First-principles data

Formula, Symmetry, Case, Functional, Remark, Result
Al5B20CN24, P1, -, PBEsol, -, calculated widest band gap in the vicinity of the Fermi level 2.652 eV; calculated HOMO-LUMO gap 0.074 eV
CdSnS₂, #123, "point defect S_Sn[0], 32-atom supercell, referenced to the pure elements", rVV10, -, E_form 2.18 eV
Mg₄NbPd₅, #123, "(101)-oriented surface, d_slab = 8.7 Å", PET-MAD-S 1.6 (machine-learned potential), -, γ_surf 1.66 J/m^2
Ca₂La₂Ir₈As₅P₃, #44, -, r2SCAN, -, atomic volume 18.7 Å³ per atom
MgYPd₅P₂, #123, -, WC, -, density of electronic states g(E) within roughly 0.4 eV on either side of the Fermi level 0.268 states/eV per atom
LaScP₂, #166, "(10-10)-oriented surface, d_slab = 11.5 Å", PBEsol, -, electron work function 3.05 eV
Sr2NiCu, R3m, -, MACE-MPA-0 (machine-learned potential), -, formation energy from the elements -0.10 eV atom⁻¹
Ti₃Bi, #5, "point defect Tiᵢ[0], titanium-rich, 32 atoms/cell", HSE06, doubtful: it includes the strain energy of another functional's geometry, E_form 1.86 eV
Co₂Ga₃, #164, "point defect Hg_Ga (11-fold site), 11.1% Hg-doped", PBEsol, -, density of electronic states g(E) within roughly 0.4 eV on either side of the Fermi level 0.849 states/eV per atom; spin polarization P close to the Fermi level -6.48 %; total spin magnetic moment of the cell 0.682 Bohr magnetons; largest local magnetic moment (spin contribution) 0.183 Bohr magnetons
ordered PbS₀.₅Se₀.₅, #141, "(110)-oriented surface, d_slab = 4.2 Å", LAK, doubtful: it includes the strain energy of another functional's geometry, γ_surf 0.20 J/m^2
Au₆In₃Sb₂, #14, -, HSE06, -, density of electronic states g(E) within roughly 0.4 eV on either side of the Fermi level 0.273 states/eV per atom
D019 MoRh₃, #194, -, HISS, -, density of electronic states g(E) within roughly 0.4 eV on either side of the Fermi level 0.593 states/eV per atom
Ca₃TaN₃, #63, "point defect V_Ca[0] (4-fold site), 28-atom supercell, referenced to the pure elements", HSE06, doubtful: it includes the strain energy of another functional's geometry, E_form 4.32 eV
rock-salt SnSe, -, "point defect Cr_Sn, 1 out of 16", HSE06, doubtful: it includes the strain energy of another functional's geometry, ΔE_sub -0.07 eV
NbIrNi4, F-43m, -, PBEsol, -, unit-cell edge length a 6.576 Å
Cd₄SnSe₅, #139, -, PET-MAD-S 1.6 (machine-learned potential), -, atomic volume 23.7 Å³ per atom
β′-MoO₃, #14, "point defect Ge_Mo (site 2 of 2), 1 out of 8", r²SCAN+rVV10, -, total spin magnetic moment of the cell 2 Bohr magnetons; largest local magnetic moment (spin contribution) 0.778 Bohr magnetons
MnBiAsO₅, #2, "point defect Al_Mn, 1 out of 4", PBEsol, "doubtful: the moment doesn't fit the electron count, so bands are partly filled on this k-mesh", calculated widest band gap in the vicinity of the Fermi level 0.822 eV; calculated HOMO-LUMO gap 0.000 eV
BiSb₃S₃Te₃, #6, "atomically thin sheet, 2L", LDA, doubtful, conduction band minimum below the vacuum level 4.78 eV
ordered InAs₀.₃₇₅Sb₀.₆₂₅, #160, -, B3LYP, -, calculated widest band gap in the vicinity of the Fermi level 0.347 eV; calculated HOMO-LUMO gap 0.347 eV
Ga₄PAs₂Sb, #38, "point defect V_Ga[0] (next to 2 As and 2 Sb), 32-atom supercell, referenced to the pure elements", HSE06, doubtful: it includes the strain energy of another functional's geometry, E_form 2.51 eV
In4Se3S, Pmm2, "neutral S-on-Se antisite (site 3 of 3), 32-atom cell, from the pure elements", PET-OMAD-S+D3(BJ) (machine-learned potential), -, E_form -0.32 eV
TaCo₂B₄, #71, "point defect V_Ta[0], 35-atom supercell", PBEsol, -, average nearest-neighbor outward relaxation at the defect site -0.060 Å; maximum atomic displacement in the host lattice 0.097 Å
Zr₄Al, #87, "(110)-oriented surface, d_slab = 14.9 Å", HSE06, -, density of electronic states g(E) within roughly 0.2 eV on either side of the Fermi level 0.999 states/eV per atom
MgLa₃Al, #63, -, HSE06, -, density of electronic states g(E) within roughly 0.2 eV on either side of the Fermi level 0.723 states/eV per atom
MnAl₃, #136, "(100)-oriented surface, d_slab = 6.2 Å", PBEsol+DMFT, -, maximum dynamically screened moment of a d shell in the paramagnetic state 3.650 Bohr magnetons; largest unscreened (instantaneous) d-shell local moment 3.758 Bohr magnetons
ZrTeHI, R3m, -, r²SCAN+D3(BJ), -, atomic volume 22.9 Å³ per atom
Zr6MnSi2, P31m, "neutral Mn interstitial, 27-atom cell, from the pure elements", r²SCAN+rVV10, -, E_form 1.78 eV
Ga₇PAs₆, #160, -, HSE06, -, calculated widest band gap in the vicinity of the Fermi level 1.524 eV; calculated HOMO-LUMO gap 1.524 eV
Rb₂P₃, #69, "point defect Fᵢ[0], phosphorus-rich, 30 atoms/cell", SCAN+rVV10, doubtful: it includes the strain energy of another functional's geometry, E_form -3.34 eV
FeNbGe₂, #129, "(100)-oriented surface, d_slab = 5.4 Å", r2SCAN, -, density of electronic states g(E) within roughly 0.2 eV on either side of the Fermi level 0.593 states/eV per atom; spin polarization P close to the Fermi level -17.74 %; largest local magnetic moment (spin contribution) 3.030 Bohr magnetons
PtIn2, Fm-3m, "Hf substituting for In, 1 in 16", r2SCAN, -, density of electronic states g(E) within roughly 0.4 eV on either side of the Fermi level 0.437 states/eV per atom